Crystal; Space group; System; Functional; Remark; Result
Sc2FeCuCo4C2; I4/mmm; at 2 GPa; DFT-r2SCAN; -; relative volume change -0.908 %
tetragonal AgLa2LiO2Se2; P-4m2; -; DFT-r2SCAN; -; low-frequency dielectric constant 18.2
cubic YLiTl2I6; Fm-3m; -; WC; without LO-TO splitting; highest phonon wavenumber at q = 0 (without LO–TO splitting) 272 1/cm
Cu2ZnPbS4; I-42m; -; DFT-HSE06; without LO-TO splitting; highest phonon wavenumber at q = 0 (without LO–TO splitting) 326 1/cm